Computed values

Within DD-r2SCANH with spin-orbit coupling, Hg3Po2Cl2 (I213) is found to have an excess of the least direct gap over the band gap by DD-r2SCANH of 0.00 eV.
Cs2SiAsP (P-1) was studied in DD-r2SCANH with spin-orbit coupling, where its excess of the least direct gap over the band gap by DD-r2SCANH equals 0.38 eV.